Calculated properties

When an O atom (bonded to 1 Ga and 3 Zn; to 1 Ga and 2 Zn without the defect; 2.62 Å from the defect) at an O vacancy holding one H (charge -1; as H on metal; the missing O was bonded to 2 Ga and 1 Zn; nearest metals In at 2.0 Å, In at 2.1 Å, In at 2.4 Å, Ga at 2.8 Å and Ga at 3.5 Å) in amorphous InGaZnO4 is calculated with HSE06 on r2SCAN geometries (remark: such values missed their lab check; a learned potential made the glass; it may ionize in a larger cell; metals trap two of the electrons, and in HSE06 such forms are almost never as stable as charge +1; the sign means little, as η is near 1), the ¹⁷O QCC (C_Q) is -2.52 MHz.

We ran LAK on r2SCAN geometries on an O atom (of a hydroxyl; neighbours Ga at 1.95 Å (which has 5 O), Ga at 1.96 Å (5 O); H at 0.975 Å; 0.98 Å from the defect) at interstitial H (charge +1; as a hydroxyl; nearest metals Ga at 2.3 Å, Ga at 2.4 Å, Ga at 2.5 Å, Ga at 2.7 Å and Ga at 3.1 Å) in amorphous Ga2O3 (a-Ga2O3) (remark: such values missed their lab check; a learned potential made the glass) and found that its ¹⁷O QCC (C_Q) is -5.96 MHz and its asymmetry parameter η of the electric field gradient tensor is 0.68.

We ran HSE06 on r2SCAN geometries on an O atom (bonded to 4 In at 2.10 to 2.53 Å) in amorphous In2O3 (a-In2O3) (defect-free, melt-quenched sample 1) (remark: such values missed their lab check; a learned potential made the glass) and found that its ¹⁷O QCC (C_Q) is 5.08 MHz.

When an O atom (bonded to 1 In, 1 Ga and 1 Zn; 3.88 Å from the defect) at an O vacancy (charge +2; the missing O was bonded to 2 In, 1 Ga and 1 Zn; nearest metals In at 2.0 Å, Zn at 2.2 Å, Ga at 2.3 Å, In at 2.7 Å and Zn at 3.3 Å) in a-In–Ga–Zn–O with cation ratio In:Ga:Zn = 1:3:6 is calculated with LAK on r2SCAN geometries (remark: such values missed their lab check; a learned potential made the glass; includes a lasting rearrangement of the glass), the ¹⁷O QCC (C_Q) is 5.76 MHz.